Calculated properties

thermal Ru ALD (precursor: Ru(cymene)(chd), reactant: H2O, substrate: Ru(10-15)) (doses: 10 Pa for 2 s then 100 Pa for 10 s, with 5 s purges, chd: 1,3-cyclohexadiene, cymene: p-cymene) was studied in a mean-field microkinetic model on optB88-vdW//rev-vdW-DF2 (worse than guessing on published processes) (remark: this model missed its lab check; every site acts as a step edge in the model; the precursor already loosens a ligand as it lands; the model has no sink for the precursor's carbon, so any that stays limits growth; unlimited, CVD-like growth from an endless supply of gas), where its net number of Ru atoms deposited per unit area per cycle at 200 °C equals 23 atoms/nm². Within a mean-field microkinetic model on rev-vdW-DF2 (worse than guessing on published processes), thermal ALD of RuSi on Ru/Si-terminated CsCl-type RuSi(110) from Ru(dmbd)(CO)3, then Si2H6 (doses: 10 Pa for 2 s then 100 Pa for 10 s, with 5 s purges, dmbd: 2,3-dimethylbutadiene) (remark: this model missed its lab check; growth from the precursor alone may be false; the model has no sink for the precursor's carbon, so any that stays limits growth; no growth of RuSi, with solid C favoured; that may be false, as this functional puts deposition too far uphill) is found to have a net number of Ru atoms deposited per unit area per cycle at 200 °C of 0.00 atoms/nm² and a net number of Si atoms deposited per unit area per cycle at 200 °C of 0.00 atoms/nm².